Computed values

When FeCo4 [R-3m] is calculated with DFT-r2SCAN, the reflectance at a wavelength of 450 nm is 54 %, the reflectance at a wavelength of 550 nm is 50 %, the reflectance at a wavelength of 633 nm is 50 % and the reflectance at a wavelength of 650 nm is 51 %. When orthorhombic RbCd2F5 [Immm, No. 71] is calculated with r²SCAN + SOC, the spin splitting of the valence band is 0.00 meV, the valence-band spin-splitting constant is 0.00 eV Å, the CB spin splitting is 0.00 meV and the linear spin-splitting coefficient of the conduction band is 0.00 eV Å. We ran DFT-r2SCAN on rhombohedral K2Zr(IO3)6 [R-3, No. 148] and found that its B/G ratio is 1.26, its longitudinal sound velocity vL is 3.46 km s⁻¹, its transverse speed of sound is 2.14 km s⁻¹, its mean sound speed is 2.36 km s⁻¹, its θD is 279 K and its minimum lattice thermal conductivity is 0.68 W/m-K. When monoclinic CaIn2F8 [C2/m, No. 12] is calculated with DFT-r2SCAN, the In 5s electron count per atom (filled states) is 0.4, the band center ε_5s − E_VBM of occupied In states is -4.41 eV, the In 5p electron count per atom (filled states) is 0.5, the band center ε_5p − E_VBM of occupied In states is -2.85 eV, the F 2p electron count per atom (filled states) is 5.7 and the band center ε_2p − E_VBM of occupied F states is -1.63 eV. When triclinic Eu4Pa3O12 [P1, No. 1] is calculated with DFT-HSE06, the calculated band gap Eg is 0.00 eV. When orthorhombic La2BiAsO6 [Cmc21, No. 36] is calculated with DFT-r2SCAN, the crystal density is 6.48 g/cm³. We ran r²SCAN+U on cubic Na3Co(CO3)2Cl [Fd-3, No. 203] and found that its E_hull is 0.0 meV/atom and its crystal density is 2.75 g/cm³. When hexagonal Nb6CrGa2 [P-62m, No. 189] is calculated with DFT-r2SCAN, the mean Bader charge on niobium atoms is 0.52 e, the mean Bader charge on chromium atoms is -0.83 e and the mean Bader charge on gallium atoms is -1.13 e. We ran r²SCAN + SOC on trigonal CsPbInBr6 [P312, No. 149] and found that its spin splitting of the valence band is 90 meV and its CB spin splitting is 0.00 meV. We ran DFT-r2SCAN on hexagonal MnPt3 [P63/mmc, No. 194] and found that its ρλ along the worst axis is 9.32 ×10⁻¹⁶ Ω m² and its spin polarization of the current is 23 %. When hexagonal PrPdPb [P-62m, No. 189] is calculated with DFT-r2SCAN, the 11 component of the elastic stiffness tensor in Voigt notation is 132 GPa, the 12 component of the elastic stiffness tensor in Voigt notation is 53.2 GPa, the 13 component of the elastic stiffness tensor in Voigt notation is 68.7 GPa, the 33 component of the elastic stiffness tensor in Voigt notation is 114 GPa and the 44 component of the elastic stiffness tensor in Voigt notation is 42.2 GPa. When K2GeBr4 [Fdd2] is calculated with r²SCAN+rVV10, the electron band mass is 1.80 m₀.